Simulation summary

| Compound | Space group | Case | Functional | Remark | Substitution energy [eV] |
|---|---|---|---|---|---|
| enargite-type copper selenophosphate | - | silver dopant on a copper site (Ag_Cu) (site 1 of 2), 1 out of 12 | r2SCAN+rVV10 | - | 0.23 |
| Al2GaP3 | #6 | selenium dopant on a phosphorus site (Se_P) (site 4 of 6), 1 out of 12 | MACE-MPA-0 (machine-learned potential) | - | 0.06 |
| hexagonal tungsten monocarbide | - | lead dopant on a tungsten site (Pb_W), 1 out of 18 | DFT (PBEsol) | - | 7.85 |
| purple plague (AuAl2) | Fm-3m | Sn substituting for Au, 1 in 16 | r2SCAN+rVV10 | doubtful | 1.64 |
| Ag2Ca5Cd | #69 | magnesium dopant on a silver site (Mg_Ag), 1 out of 8 | r2SCAN+SOC | doubtful: it includes the strain energy of another functional's geometry | 0.88 |
| Pd2Si (dipalladium silicide) | #157 | tungsten dopant on a silicon site (W_Si) (site 2 of 2), 1 out of 9 | PET-OMAD-S (machine-learned potential) | - | 3.23 |
| stibnite diantimony trisulfide | - | manganese dopant on an antimony site (Mn_Sb) (5-fold site), 1 out of 16 | PET-OMat-S+D3(BJ) (machine-learned potential) | - | -0.19 |
| GaAl3P2As2 | P-4m2 | In substituting for Al (next to 4 As), 1 in 12 | PET-OMAD-S+D3(BJ) (machine-learned potential) | - | 0.61 |
| NiPPt5 | #123 | zinc dopant on a nickel site (Zn_Ni), 1 out of 4 | DFT (r2SCAN) | doubtful | -2.27 |
| Se10Sn3Ta2 | #2 | bismuth dopant on a tin site (Bi_Sn) (site 1 of 2), 1 out of 6 | rVV10 | - | 0.45 |
| NiPtSr6 | #163 | iridium dopant on a platinum site (Ir_Pt), 1 out of 4 | hybrid DFT (HSE06) | - | 1.62 |
| Hf3O8Ti | #6 | phosphorus dopant on an oxygen site (P_O) (site 4 of 8), 1 out of 32 | hybrid DFT (HSE06) | doubtful: two programs disagree under PBEsol | 7.14 |
| La4Rh | #141 | calcium dopant on a lanthanum site (Ca_La), 1 out of 24 | DFT (r2SCAN) | - | 0.21 |
| Fe3NPt | #166 | phosphorus dopant on a nitrogen site (P_N), 1 out of 7 | DFT (PBEsol) | - | 2.26 |
| Fe2P2O7 (iron(II) diphosphate) | #12 | antimony dopant on a phosphorus site (Sb_P), 1 out of 6 | optB86b-vdW | doubtful: it includes the strain energy of another functional's geometry | 3.94 |
| AuFe2Hf5 | #140 | niobium dopant on a hafnium site (Nb_Hf) (14-fold site), 1 out of 20 | hybrid DFT (HSE06) | - | 0.63 |
| Cu2ZnSiSe4 | Pmn21 | Au substituting for Cu, 1 in 8 | mBEEF | doubtful: it includes the strain energy of another functional's geometry | 0.73 |
| AgCu2PS4 | I-42m | Mn substituting for Cu, 1 in 8 | DFT (PBEsol) | - | 0.59 |
| Se3TeW2 | #1 | sulfur dopant on a selenium site (S_Se) (site 5 of 6), 1 out of 12 | r2SCAN+D3(BJ) | - | -0.52 |
| mitrofanovite Pt3Te4 | R-3m | Ir substituting for Pt (next to 3 Pt and 3 Te), 1 in 12 | DFT (PBEsol) | - | 0.87 |
| Sr2Pd4ZnSi3 | P-4m2 | Bi substituting for Si (4-fold site), 1 in 12 | PET-OMat-S (machine-learned potential) | - | 0.30 |
| 2H-CrS2 | P63/mmc | Bi substituting for Cr, 1 in 8 | DFT (LDA) | doubtful: it includes the strain energy of another functional's geometry | 7.44 |
| beta′-Mg9Si5 | - | cadmium dopant on a magnesium site (Cd_Mg) (4-fold site), 1 out of 18 | DFT (r2SCAN) | - | 0.44 |
| Mo5RuPtAl | Pmm2 | Ni substituting for Pt, 1 in 4 | DFT (PBEsol) | - | 0.61 |